Computed values

| Compound | Functional | Remark | Thermodynamic energy threshold E_thr at 0 K [eV] |
|---|---|---|---|
| gas-phase dissociative ionization e⁻ + ZnEt(iBu) → ZnEt + iBu⁺ (rearranged) + 2 e⁻ | PBE0-D3(BJ)//ωB97X-D3(BJ) | not checked against measurements | 9.22 |
| electron ionization of gaseous BrCl with loss of a neutral chlorine atom to leave Br⁺ + 2e⁻ | r²SCAN-D4//ωB97X-D3(BJ) | not checked against measurements | 14.05 |